First-principles data

According to r2SCAN on r2SCAN+rVV10 geometries, an N atom (bonded to 3 H, and to Hf of the surface; donating an H bond to O) of intact adsorbed NH3 on monoclinic HfO$_{2}$(001) hydroxylated to 7.6 bridged OH groups/nm² (adsorbate coverage of 0.95 per nm²) has a net Bader charge of the nitrogen atom in the ground state of -1.30 e, a net Bader charge of the core-ionized nitrogen atom, core-hole charge included of -1.58 e and an adsorbate Bader electron gain in the core-hole state (overstates charge transfer) of 0.18.
At the DFT (r2SCAN) level, Sc on the Al site paired with an Al monovacancy in wurtzite AlN in P6$_{3}$mc (charge state -3) shows a q$_{Bader}$(N) for one atom 1.7 Å from the defect center of -2.15 e, a q$_{Bader}$(N) for one atom 1.9 Å from the defect center of -2.32 e, an Al Bader charge (mean of 2 atoms, 2.7 Å from defect centre) of 2.39 e, a N Bader charge (mean of 2 atoms, 2.7 Å from defect centre) of -2.28 e, a N Bader charge (mean of 2 atoms, 3.1 Å from defect centre) of -2.33 e and a q$_{Bader}$(Al) for one atom 3.4 Å from the defect center of 2.40 e.
According to r2SCAN on r2SCAN+rVV10 geometries, a surface N atom (bonded to 2 H, and to O of the adsorbate; donating an H bond to N; 0.3 Å above the adsorbate-free surface's top heavy atom) beside reacted O2 (split into O (on Si) and H2NO (with NH2 from the slab, with no bond to the surface)) on NH$_{2}$/NH-terminated β-Si$_{3}$N$_{4}$(10-10) with 4.5 NH$_{2}$ nm⁻² and 4.5 NH nm⁻² (adsorbate coverage of 0.76 per nm²) (remark: other products may be lower) has a net Bader charge of the nitrogen atom in the ground state of -0.34 e.
According to DFT (r2SCAN), In on the Ga site paired with interstitial H in wurtzite GaN in P6$_{3}$mc (charge state +1) has a N Bader charge (mean of 2 atoms, 3.4 Å from defect centre) of -1.61 e, a N Bader charge (mean of 2 atoms, 3.5 Å from defect centre) of -1.62 e and a Ga Bader charge (mean of 3 atoms, 4.0 Å from defect centre) of 1.61 e.
According to r2SCAN on r2SCAN+rVV10 geometries, an N atom (bonded to 2 C and Zr, and to Ta of the surface; N-C 1.47 to 1.48 Å, N-Zr 2.18 Å, N-surface Ta 2.34 Å) of intact adsorbed Zr(NEtMe)4 on clean, distorted cubic TaN(100) surface (adsorbate coverage of 0.65 per nm²) (remark: the thin slab distorts; the surface is metastable, as it has a lower form) has a net Bader charge of the nitrogen atom in the ground state of -1.29 e.
According to r2SCAN on r2SCAN+rVV10 geometries, an N atom (in C8H24N4Ta; bonded to 2 C and Ta) of the adsorbed product of the step Ta(NMe2)5 → Ta(NMe2)4* + NMe2* on pristine W(110) (adsorbate coverage of 0.88 per nm²) (remark: the product may have lower forms; the hole is probably overscreened in this small cell; a charge-transfer final state, so the main line may lie higher) has a net Bader charge of the core-ionized nitrogen atom, core-hole charge included of -1.18 e and an adsorbate Bader electron gain in the core-hole state (overstates charge transfer) of 0.89.
At the r2SCAN on r2SCAN+rVV10 geometries level, an N atom (bonded to 2 C and Si, and to Ir of the surface) of intact adsorbed SiH3(NMe2) on p(2×2)-O/Ir(111) (0.25 ML, fcc hollow) (adsorbate coverage of 0.98 per nm²) (remark: at best metastable, as a reacted form is lower) shows a net Bader charge of the nitrogen atom in the ground state of -1.37 e, a net Bader charge of the core-ionized nitrogen atom, core-hole charge included of -1.26 e and an adsorbate Bader electron gain in the core-hole state (overstates charge transfer) of 0.44.